First-principles data

When TaNiSi (F-43m) is calculated with MACE-MPA-0 (machine-learned potential), the formation energy is -0.4 eV/atom. We ran r²SCAN on FTeY (No. 63) and found that its formation energy is -2.9 eV/atom. We ran r2SCAN+rVV10 on Al4In3Ga (P4/mmm) (remark: doubtful: it includes the strain energy of another functional's geometry) and found that its formation energy is 0.2 eV/atom. We ran PBEsol+SOC on Ir7Ru (No. 225) (remark: doubtful: it includes the strain energy of another functional's geometry) and found that its formation energy is 0.0 eV/atom. We ran r²SCAN on WV (Pm-3m) and found that its formation energy is -0.1 eV/atom. We ran PET-OMat-S (machine-learned potential) on Hg3Mg2S5 (No. 166) and found that its formation energy is -0.5 eV/atom. We ran HSE06 on Mg2Cd2SSe3 (P3m1) and found that its formation energy is -1.1 eV/atom. We ran HSE06 on TiNb2V2N5 (P3m1) (remark: doubtful: it includes the strain energy of another functional's geometry) and found that its formation energy is -1.3 eV/atom. When Ga2MgNb (No. 123) is calculated with LDA, the formation energy is -0.2 eV/atom. We ran LDA on Pt2CuGa (Pmmm) (remark: doubtful: it includes the strain energy of another functional's geometry) and found that its formation energy is -0.4 eV/atom. We ran LDA on BaHNaO (No. 129) (remark: doubtful: it includes the strain energy of another functional's geometry) and found that its formation energy is -1.5 eV/atom. We ran r²SCAN on Ag2Ga2LaSr (No. 164) and found that its formation energy is -0.4 eV/atom. When CuNi2W (No. 123) is calculated with GGA-PBEsol, the formation energy is 0.0 eV/atom. When Lu4SSe5 (No. 2) is calculated with r²SCAN, the formation energy is -2.1 eV/atom. When Cu2S3 (No. 43) is calculated with PET-OMat-S (machine-learned potential), the formation energy is 0.0 eV/atom. When AlIn2Sc (No. 119) is calculated with HSE06, the formation energy is -0.3 eV/atom. We ran MACE-MPA-0 (machine-learned potential) on O2Ti (No. 72) and found that its formation energy is -3.2 eV/atom. As measured, O2Ti (phase not stated) has a formation enthalpy of -224.6 kcal/mol. When Ag3In2ScTe6 (No. 5) is calculated with LDA, the formation energy is -0.3 eV/atom. We ran GGA-PBEsol on MgW4AlC2 (P-6m2) and found that its formation energy is 0.0 eV/atom. When MgPd2ScY (No. 119) is calculated with mBEEF (remark: doubtful: it includes the strain energy of another functional's geometry), the formation energy is -0.7 eV/atom. We ran RPA@r2SCAN on MoW (No. 65) and found that its formation energy is 0.0 eV/atom. We ran r2SCAN+SOC on GaPtTi (No. 194) and found that its formation energy is -0.9 eV/atom. We ran vdW-DF3-opt1 on AlPt2SrTi (No. 119) and found that its formation energy is -0.9 eV/atom. When In2N4ScY (No. 99) is calculated with HSE06, the formation energy is -0.8 eV/atom. We ran vdW-DF2 on BiInSe3 (No. 160) and found that its formation energy is -0.4 eV/atom. When Ca2Sn3 (No. 71) is calculated with GGA-PBEsol, the formation energy is -0.6 eV/atom. When Ir2PdTi3 (No. 123) is calculated with HSE06 (remark: doubtful: it includes the strain energy of another functional's geometry), the formation energy is -0.9 eV/atom. When BaMg2Zn2 (No. 139) is calculated with MS-B86bl, the formation energy is -0.1 eV/atom. When AcLaRb2Se4 (No. 10) is calculated with HSE06, the formation energy is -2.0 eV/atom. We ran RPA@r2SCAN on YP2 (P6/mmm) (remark: doubtful: it includes the strain energy of another functional's geometry) and found that its formation energy is -0.7 eV/atom. When CdHgSe2TeZn (No. 8) is calculated with r2SCAN+rVV10, the formation energy is -0.5 eV/atom. When LaNi4Sc (No. 216) is calculated with r²SCAN, the formation energy is -0.3 eV/atom.